Computed values

crystal & system & theory & remark & result \\
\hline
SiHCl$_3$ adsorbate on a fluorinated wurtzite-type ZnO(10$\bar{1}$0) slab, 11.9 F atoms/nm² & undissociated, 0.75 molecules/nm² & r2SCAN+rVV10 & the surface is metastable, as it has a lower form; at best metastable, as a reacted form is lower in r2SCAN+rVV10 & slab deformation energy 0.06 eV; deformation energy of the adsorbate 0.01 eV; adsorbate-slab interaction energy, excluding deformation energies -0.62 eV; E$_{ads}$,nl (nonlocal dispersion part of the adsorption energy) -0.32 eV; change in zero-point energy upon adsorption 0.02 eV; highest-frequency harmonic mode of the adsorbate 2321 cm^-1 \\
ZnMe2 adsorbed on hydroxylated monoclinic ZrO2(-111), with 4.5 bridging OH per nm² & coverage 0.75 per nm², intact & r2SCAN+rVV10 & a bond of the surface opens & slab deformation energy 0.53 eV; deformation energy of the adsorbate 0.75 eV; adsorbate-slab interaction energy, excluding deformation energies -2.63 eV; E$_{ads}$,nl (nonlocal dispersion part of the adsorption energy) -0.38 eV \\
SiH2(NHtBu)2 adsorbed on fluorinated monoclinic HfO2(-111), with 18.3 F per nm² & undissociated, 0.76 molecules/nm² & r2SCAN+rVV10 & the surface is metastable, as it has a lower form; a bond of the surface opens & slab deformation energy 0.40 eV; deformation energy of the adsorbate 0.36 eV; adsorbate-slab interaction energy, excluding deformation energies -1.88 eV; E$_{ads}$,nl (nonlocal dispersion part of the adsorption energy) -0.66 eV \\
Mo(NtBu)2(NMe2)2 adsorbed on amorphous Al2O3 with 7.2 OH per nm² & undissociated, 0.45 molecules/nm² & r2SCAN+rVV10 & one small patch, and a learned potential made the glass; the surface is metastable, as it has a lower form; at best metastable, as a reacted form is lower in r2SCAN+rVV10; a bond of the surface opens & slab deformation energy 1.16 eV; deformation energy of the adsorbate 0.85 eV; adsorbate-slab interaction energy, excluding deformation energies -3.75 eV; E$_{ads}$,nl (nonlocal dispersion part of the adsorption energy) -0.91 eV \\
TiCl$_4$/RuO$_2$(110), clean surface & undissociated, 0.85 molecules/nm² & r2SCAN+rVV10 & the slab's magnetism is unchecked; the slab's magnetism is probably much exaggerated; at best metastable, as a reacted form is lower in r2SCAN+rVV10 & slab deformation energy 0.11 eV; deformation energy of the adsorbate 0.07 eV; adsorbate-slab interaction energy, excluding deformation energies -1.54 eV; E$_{ads}$,nl (nonlocal dispersion part of the adsorption energy) -0.53 eV; change in zero-point energy upon adsorption 0.02 eV; highest-frequency harmonic mode of the adsorbate 508 cm^-1 \\
SiMe3(NHSiMe3) adsorbed on W(110), with half a layer of O in threefold hollows (2×1) & undissociated, 0.88 molecules/nm² & r2SCAN+rVV10 & - & slab deformation energy 0.01 eV; deformation energy of the adsorbate 0.03 eV; adsorbate-slab interaction energy, excluding deformation energies -0.88 eV; E$_{ads}$,nl (nonlocal dispersion part of the adsorption energy) -0.66 eV \\
CF adsorbed on the α-quartz SiO$_2$ (0001) surface (9.7 geminal silanols nm⁻²) & undissociated, 0.70 molecules/nm² & r2SCAN+rVV10 & at best metastable, as a reacted form is lower in r2SCAN+rVV10 & slab deformation energy 0.68 eV; deformation energy of the adsorbate 0.06 eV; adsorbate-slab interaction energy, excluding deformation energies -1.20 eV; E$_{ads}$,nl (nonlocal dispersion part of the adsorption energy) -0.11 eV; change in zero-point energy upon adsorption 0.07 eV; highest-frequency harmonic mode of the adsorbate 1172 cm^-1 \\
CH3 adsorbed on bare Ru(0001) & coverage 0.99 per nm², intact & r2SCAN+rVV10 & - & slab deformation energy 0.05 eV; deformation energy of the adsorbate 0.51 eV; adsorbate-slab interaction energy, excluding deformation energies -3.00 eV; E$_{ads}$,nl (nonlocal dispersion part of the adsorption energy) -0.22 eV; change in zero-point energy upon adsorption 0.09 eV; highest-frequency harmonic mode of the adsorbate 2836 cm^-1 \\
CoCp2 adsorbed on bare anatase TiO2(101) & undissociated, 0.86 molecules/nm² & r2SCAN+rVV10 & the gap nearly closes, so it's sensitive to the cell and method & slab deformation energy 0.21 eV; deformation energy of the adsorbate 0.11 eV; adsorbate-slab interaction energy, excluding deformation energies -1.49 eV; E$_{ads}$,nl (nonlocal dispersion part of the adsorption energy) -0.44 eV \\
TiN(111) with 1 ML NH on the next N sites and adsorbed AsH$_3$ & undissociated, 1.08 molecules/nm² & r2SCAN+rVV10 & an idealized termination & slab deformation energy 0.01 eV; deformation energy of the adsorbate 0.00 eV; adsorbate-slab interaction energy, excluding deformation energies -0.24 eV; E$_{ads}$,nl (nonlocal dispersion part of the adsorption energy) -0.15 eV; change in zero-point energy upon adsorption 0.02 eV; highest-frequency harmonic mode of the adsorbate 2189 cm^-1 \\
1,2,4-triazole adsorbed on Si(100)-(2×1), with one H on each dimer atom & coverage 0.85 per nm², intact & r2SCAN+rVV10 & - & slab deformation energy 0.01 eV; deformation energy of the adsorbate 0.00 eV; adsorbate-slab interaction energy, excluding deformation energies -0.29 eV; E$_{ads}$,nl (nonlocal dispersion part of the adsorption energy) -0.16 eV \\
SiH2Cl2 adsorbed on diamond(100)-(2×1), with one H on each dimer atom & coverage 0.99 per nm², intact & r2SCAN+rVV10 & - & slab deformation energy 0.00 eV; deformation energy of the adsorbate 0.00 eV; adsorbate-slab interaction energy, excluding deformation energies -0.31 eV; E$_{ads}$,nl (nonlocal dispersion part of the adsorption energy) -0.24 eV; change in zero-point energy upon adsorption 0.01 eV; highest-frequency harmonic mode of the adsorbate 2282 cm^-1 \\
H$_2$S adsorbate on dimerized Si$_{0.5}$Ge$_{0.5}$(100), 2×1 reconstruction, every dimer atom carrying exactly one Cl & undissociated, 0.82 molecules/nm² & r2SCAN+rVV10 & one random arrangement of the alloy & slab deformation energy 0.00 eV; deformation energy of the adsorbate 0.00 eV; adsorbate-slab interaction energy, excluding deformation energies -0.17 eV; E$_{ads}$,nl (nonlocal dispersion part of the adsorption energy) -0.10 eV; change in zero-point energy upon adsorption 0.03 eV; highest-frequency harmonic mode of the adsorbate 2713 cm^-1 \\
SiH2(NHtBu)2 adsorbed on bare Ge(100), with buckled dimers (p(2×2)) & undissociated, 0.39 molecules/nm² & r2SCAN+rVV10 & - & slab deformation energy 0.30 eV; deformation energy of the adsorbate 0.38 eV; adsorbate-slab interaction energy, excluding deformation energies -2.05 eV; E$_{ads}$,nl (nonlocal dispersion part of the adsorption energy) -0.66 eV \\
WCl$_6$ adsorbed on the clean Ir(111) surface & undissociated, 0.98 molecules/nm² & r2SCAN+rVV10 & at best metastable, as a reacted form is lower in r2SCAN+rVV10 & slab deformation energy 0.51 eV; deformation energy of the adsorbate 4.54 eV; adsorbate-slab interaction energy, excluding deformation energies -8.17 eV; E$_{ads}$,nl (nonlocal dispersion part of the adsorption energy) -1.09 eV \\
Ta(NMe2)5 adsorbed on β-Si3N4(0001) with 6.0 NH2 and 6.0 NH per nm² & undissociated, 0.67 molecules/nm² & r2SCAN+rVV10 & - & slab deformation energy 0.01 eV; deformation energy of the adsorbate 0.02 eV; adsorbate-slab interaction energy, excluding deformation energies -0.75 eV; E$_{ads}$,nl (nonlocal dispersion part of the adsorption energy) -0.55 eV \\
clean alpha-phase MoO$_3$(010) substrate after ZrCl$_4$ adsorption & undissociated, 0.77 molecules/nm² & r2SCAN+rVV10 & - & slab deformation energy 0.07 eV; deformation energy of the adsorbate 0.18 eV; adsorbate-slab interaction energy, excluding deformation energies -0.87 eV; E$_{ads}$,nl (nonlocal dispersion part of the adsorption energy) -0.38 eV; change in zero-point energy upon adsorption 0.02 eV; highest-frequency harmonic mode of the adsorbate 405 cm^-1 \\
GaMe3 adsorbed on 4H-SiC(0001), with one OH on each top Si atom & undissociated, 1.02 molecules/nm² & r2SCAN+rVV10 & an idealized termination & slab deformation energy 0.06 eV; deformation energy of the adsorbate 0.08 eV; adsorbate-slab interaction energy, excluding deformation energies -0.72 eV; E$_{ads}$,nl (nonlocal dispersion part of the adsorption energy) -0.34 eV \\
GeF$_4$ adsorbed on the clean Cu(111) surface & undissociated, 1.14 molecules/nm² & r2SCAN+rVV10 & at best metastable, as a reacted form is lower in r2SCAN+rVV10 & slab deformation energy 0.11 eV; deformation energy of the adsorbate 3.87 eV; adsorbate-slab interaction energy, excluding deformation energies -5.13 eV; E$_{ads}$,nl (nonlocal dispersion part of the adsorption energy) -0.37 eV; change in zero-point energy upon adsorption -0.03 eV; highest-frequency harmonic mode of the adsorbate 722 cm^-1 \\
HfBr$_4$ adsorbed on the clean Mo(110) surface & undissociated, 0.89 molecules/nm² & r2SCAN+rVV10 & partly dissociated, with a bond stretched by over 18% & slab deformation energy 0.28 eV; deformation energy of the adsorbate 4.23 eV; adsorbate-slab interaction energy, excluding deformation energies -8.56 eV; E$_{ads}$,nl (nonlocal dispersion part of the adsorption energy) -0.96 eV; change in zero-point energy upon adsorption 0.00 eV; highest-frequency harmonic mode of the adsorbate 231 cm^-1 \\
pyridine adsorbed on bare monoclinic WO3(001) & coverage 0.92 per nm², intact & r2SCAN+rVV10 & - & slab deformation energy 0.28 eV; deformation energy of the adsorbate 0.02 eV; adsorbate-slab interaction energy, excluding deformation energies -1.90 eV; E$_{ads}$,nl (nonlocal dispersion part of the adsorption energy) -0.40 eV \\
hydroxylated β-Ga$_2$O$_3$(010) (5.8 terminal + 5.8 bridging OH per nm²) with adsorbed ZrCl$_4$ & undissociated, 0.73 molecules/nm² & r2SCAN+rVV10 & partly dissociated, with a bond stretched by over 18%; at best metastable, as a reacted form is lower in r2SCAN+rVV10 & slab deformation energy 2.57 eV; deformation energy of the adsorbate 3.40 eV; adsorbate-slab interaction energy, excluding deformation energies -8.47 eV; E$_{ads}$,nl (nonlocal dispersion part of the adsorption energy) -0.69 eV; change in zero-point energy upon adsorption 0.04 eV; highest-frequency harmonic mode of the adsorbate 397 cm^-1 \\
SiH2Cl2 adsorbed on bare AlN(10-10) & coverage 1.08 per nm², intact & r2SCAN+rVV10 & at best metastable, as a reacted form is lower in r2SCAN+rVV10 & slab deformation energy 0.07 eV; deformation energy of the adsorbate 0.07 eV; adsorbate-slab interaction energy, excluding deformation energies -1.04 eV; E$_{ads}$,nl (nonlocal dispersion part of the adsorption energy) -0.33 eV; change in zero-point energy upon adsorption 0.01 eV; highest-frequency harmonic mode of the adsorbate 2351 cm^-1 \\
SiCl4 adsorbed on bare GaAs(110) & coverage 0.74 per nm², intact & r2SCAN+rVV10 & at best metastable, as a reacted form is lower in r2SCAN+rVV10 & slab deformation energy 0.01 eV; deformation energy of the adsorbate 0.01 eV; adsorbate-slab interaction energy, excluding deformation energies -0.49 eV; E$_{ads}$,nl (nonlocal dispersion part of the adsorption energy) -0.32 eV; change in zero-point energy upon adsorption 0.01 eV; highest-frequency harmonic mode of the adsorbate 619 cm^-1 \\